Calculated properties

Calculations on Co(acac)3 adsorbed on Co/Si-terminated CoSi(100) precovered with 1.3 acac per nm² (1.56 nm² cell, acac: acetylacetonate) with r2SCAN+rVV10//rev-vdW-DF2 (remark: the same calculation in rev-vdW-DF2 missed its lab check on clean surfaces; the slab's lower magnetic state isn't used) yield an adsorption energy (negative if bound) of -1.05 eV.

Calculations on TiCl4 adsorbed on the CH3CH(CH2)CH3-precovered Al-terminated Al3Ti(110) surface (3.6 CH3CH(CH2)CH3/nm²) (slab area 1.4 × 10⁻¹⁴ cm² per cell) with r2SCAN+rVV10//rev-vdW-DF2 (remark: the same calculation in rev-vdW-DF2 missed its lab check on clean surfaces) yield an adsorption energy (negative if bound) of -0.59 eV.

With r2SCAN+rVV10//rev-vdW-DF2, we obtain for SiH3CH3 adsorbed on Ru/Si-terminated CsCl-type RuSi(110) precovered with 8.2 CH3 per nm² (slab area 0.97 × 10⁻¹⁴ cm² per cell) (remark: the same calculation in rev-vdW-DF2 missed its lab check on clean surfaces; the surface itself rearranges; the layer rearranges into a higher form than its reference, and a lower one may exist) an adsorption energy (negative if bound) of -0.32 eV.

Calculations on EtSH adsorbed on bare tetragonal SrTiO3(001), SrO-ended (coverage 0.83 per nm², intact) with r2SCAN+rVV10 (remark: not checked against measurements; the real surface's reconstruction is left out; at best metastable, as a reacted form is lower in r2SCAN+rVV10) yield an adsorption energy (negative if bound) of -0.67 eV.